Calculated properties

Sn3XeO40H88Cl24 in P-1 by r2SCAN+rVV10 → ρ 1.97 g/cm³, energy relative to competing phases 24 meV/atom, cohesive energy 3.35 eV per atom
K3PO4 in P213 by r2SCAN → ρ 2.69 g/cm³, energy relative to competing phases 19 meV/atom, cohesive energy 4.54 eV per atom; vs expt.: K3PO4 (Pnma): density 2.61 g/cm³
Ca3ZrTi2N6 in Pmmn by r2SCAN → ρ 3.81 g/cm³, energy relative to competing phases 84 meV/atom, cohesive energy 5.77 eV per atom
SrLa2Sb5Se4S8 in P1 by r2SCAN → ρ 4.83 g/cm³, energy relative to competing phases 85 meV/atom, cohesive energy 3.80 eV per atom, density of states at the Fermi level 0.37 per eV per atom
LuBiO4 in P4/nbm by r2SCAN+rVV10 → ρ 9.93 g/cm³, energy relative to competing phases -34 meV/atom, cohesive energy 5.35 eV per atom
CsTiTaW7Si18N36 in P-6m2 by r2SCAN → ρ 5.17 g/cm³, cohesive energy 6.23 eV per atom, density of states at the Fermi level 0.088 per eV per atom
VW4Ge3 in I4/mcm by r2SCAN → ρ 14.16 g/cm³, energy relative to competing phases 145 meV/atom, cohesive energy 5.96 eV per atom, density of states at the Fermi level 0.41 per eV per atom
Lu3Pd4 in I4/mmm by r2SCAN+rVV10 → ρ 11.98 g/cm³, cohesive energy 5.42 eV per atom, density of states at the Fermi level 0.455 per eV per atom
Ce3(PO4)4 in P-1 by r2SCAN+U → ρ 4.65 g/cm³, energy relative to competing phases 21 meV/atom
TlO(NO3) in Aem2 by rev-vdW-DF2 → ρ 5.39 g/cm³, energy relative to competing phases 98 meV/atom
double perovskite Sr2YTaO6 by r2SCAN → ρ 6.38 g/cm³, energy relative to competing phases -45 meV/atom, cohesive energy 6.74 eV per atom
NiV2O6 in P-1 by r2SCAN → ρ 4.42 g/cm³, energy relative to competing phases -4 meV/atom, cohesive energy 5.69 eV per atom